First-principles data

## Sr₁₄CaMg [P4/mmm], neutral calcium antisite on the strontium site (site 3 of 5), 32-site supercell
GGA-PBEsol results
average DOS within approximately ±0.4 eV of the Fermi level: 1.310 states/eV per atom

## AuCu2GaTe4 [I-42m], Cd substituting for Ga, 1 in 4
HSE results
average DOS within approximately ±0.4 eV of the Fermi level: 0.480 states/eV per atom

## La2Ir5Ni5 [Pmmm]
r²SCAN results
average DOS within approximately ±0.4 eV of the Fermi level: 0.893 states/eV per atom

## ZrCoHg [P-62m]
WC results
average DOS within approximately ±0.4 eV of the Fermi level: 0.983 states/eV per atom
spin polarisation of the electronic states near the Fermi level: -3.60 %